Computed values

Compound	Symmetry	Theory	Average Bader charge of Y [e]	Average Bader charge of Sc [e]	Average Bader charge of Ag [e]
Y5ScAg6	Cmmm	r2SCAN	1.59	1.51	-1.58